compound & space group & system & theory & remark & substitution energy [eV] \\
\hline
Y$_{4}$CSeS$_{2}$ & P2/m & Br substituting for S (Br$_\text{S}$) (site 2 of 2), on 1 of 8 sublattice sites & PET-MAD-S 1.6 (machine-learned potential) & - & 1.13 \\
Zn$_{3}$Mg$_{2}$SSe$_{4}$ & R3m & Ag substituting for Mg (Ag$_\text{Mg}$) (site 2 of 2), on 1 of 8 sublattice sites & r²SCAN+rVV10 & - & 3.51 \\
oP10-FeB$_{4}$ & - & C substituting for B (C$_\text{B}$) (6-fold site), on 1 of 32 sublattice sites & PBEsol & - & 1.59 \\
MoW$_{3}$TaN$_{5}$ & P3m1 & Cl substituting for N (Cl$_\text{N}$) (site 1 of 5), on 1 of 20 sublattice sites & PBEsol & - & 5.21 \\
AlZn$_{3}$Y$_{4}$ & Pmmm & Ca substituting for Y (Ca$_\text{Y}$) (next to 2 Al and 6 Zn), on 1 of 16 sublattice sites & r2SCAN & - & 0.37 \\
θ-TaN & P-6m2 & Ga substituting for Ta, 1 in 18 & r²SCAN+SOC & - & 4.60 \\
SrIrZnO5 & C2/c & Cd substituting for Zn, 1 in 4 & optB88-vdW & doubtful: it includes the strain energy of another functional's geometry & 1.39 \\
Al$_{2}$Ta$_{3}$C & P4$_{1}$32 & Ga substituting for Al (Ga$_\text{Al}$), on 1 of 8 sublattice sites & HSE06 & doubtful: it includes the strain energy of another functional's geometry & 0.15 \\
CuLi$_{2}$O$_{2}$ & C2/m & N substituting for O (N$_\text{O}$), on 1 of 12 sublattice sites & r2SCAN & - & 4.29 \\
davemaoite (CaSiO$_{3}$) & Pm-3m & Ta substituting for Ca (Ta$_\text{Ca}$), on 1 of 8 sublattice sites & HSE06 & doubtful: it includes the strain energy of another functional's geometry & 9.42 \\
antifluorite Mg$_{2}$Si & - & S substituting for Si (S$_\text{Si}$), on 1 of 16 sublattice sites & r2SCAN & doubtful & -0.99 \\
InGaTe2 & - & Zn substituting for In in a sheet, 1 in 9 & PET-OMat-S (machine-learned potential) & - & 0.29 \\